When the (20-3) surface of RuSi2 in C2/m is calculated with DFT (r2SCAN), the E_surf is 1.8 J m⁻².
We ran hybrid DFT (HSE06) on Ca2InTaO6 in P21/c and found that its heat of formation is -2.8 eV atom⁻¹.
We ran r2SCAN+rVV10 on a (100)-oriented surface of PbLu4Se3 in I4/mmm and found that its workfunction is 3.3 eV.
We ran DFT (r2SCAN) on Cs4KSnWO3F9 in Pm and found that its heat of formation is -2.9 eV atom⁻¹.
We ran r2SCAN+rVV10 on WSiO5 in C2/c and found that its elongation of the equilibrium morphology is 1.97, its Wulff shape flatness is 1.05, its proportion of the equilibrium particle surface occupied by the dominant facet type is 38 %, its average surface energy γ_avg of the Wulff particle is 0.88 J m⁻², its energy of formation for a particle 5 nanometres in size is -2.489 eV atom⁻¹ and its sphericity of the Wulff shape is 0.86.
We ran r2SCAN+rVV10 on a (100)-oriented surface of sodium hydride in Fm-3m (against: Si) and found that its depth of the valence band maximum below the vacuum level in semilocal DFT is 4.59 eV and its E_vac − E_CBM (semilocal DFT) is 0.20 eV.
We ran r2SCAN+rVV10 on CaMg2Cd6 in Immm and found that its net spin moment is 0.0 μ_B/atom.
When IrSb2 in P21/c is calculated with r2SCAN+rVV10, the V/N is 22 A^3/atom.
When CsVTeO5 in P21/c is calculated with r2SCAN+rVV10, the average surface energy γ_avg of the Wulff particle is 0.30 J m⁻², the proportion of the equilibrium particle surface occupied by the dominant facet type is 37 %, the Wulff shape flatness is 1.19, the elongation of the equilibrium morphology is 1.6, the sphericity of the Wulff shape is 0.83 and the energy of formation for a particle 5 nanometres in size is -1.964 eV atom⁻¹.
We ran hybrid DFT (HSE06) on GeSi11As in Cm (no spin) and found that its calculated band-gap energy is 0.7 eV.
When a (100)-oriented surface of (C3AsN3BrF7)(C3AsN3F8)3 in P1 is calculated with r2SCAN+rVV10, the E_surf is 0.1 J m⁻².
We ran HSE06 with spin-orbit coupling on B3 magnesium sulphide and found that its ΔEg (smallest vertical gap minus band gap, HSE06 with SOC) is 0.00 eV and its SOC-induced band gap narrowing (HSE06) is 0.03 eV.
We ran DFT (PBEsol) on Ba2PtAu2 in Cmcm and found that its calculated band-gap energy is 0.0 eV.
We ran hybrid DFT (HSE06) on Ba2Ru7O18 in P-1 and found that its calculated smallest direct gap is 1.19 eV.
When Mg6GeO8 in Fm-3m is calculated with DFT (r2SCAN), the G-modulus is 113 GPa and the E-modulus is 272 GPa.
When a (110)-oriented surface of MoPt8 in I4/mmm is calculated with DFT (r2SCAN), the workfunction is 5.5 eV.
When a (100)-oriented surface of B20 manganese monosilicide is calculated with DFT (r2SCAN), the r2SCAN energy change on adsorption of NH3 without dissociation is -0.98 eV.
When BeAlZr2Te2 in Amm2 is calculated with r2SCAN+rVV10, the calculated band-gap energy is 0.0 eV.
When PbZn2O4 in Cmmm is calculated with DFT (r2SCAN), the G-modulus is 49 GPa and the E-modulus is 133 GPa.
When CuAl3PN5 in P21 is calculated with DD-RSH-CAM with spin-orbit coupling, the calculated energy by which the lowest direct gap exceeds the band gap with the DD-RSH-CAM functional is 0.20 eV.
We ran r2SCANh on Sr32Ge8N31H in P1 and found that its calculated Eg (with SOC) is 1.46 eV, its crystallographic density Dx is 4.85 g/cm³ and its decomposition energy (negative if stable) is 43 meV/atom.
We ran HSE06, as a correction to r2SCAN+rVV10 on the (001) surface of Ti3Nb2WO14 in P21/m and found that its ionisation potential at the HSE06 level is 9.81 eV and its E_vac − E_CBM (HSE06, most stable face) is 7.12 eV.
We ran DFT (r2SCAN) on ScZr2N3 in P63mc and found that its heat of formation is -2.0 eV atom⁻¹.
When Ge23WN32 in R-3m is calculated with DFT (r2SCAN), the largest atomic magnetic moment is 0.85 μB, the spontaneous magnetization is 0.00 T and the E(lowest non-FM order) − E(FM) is -2 meV per magnetic atom.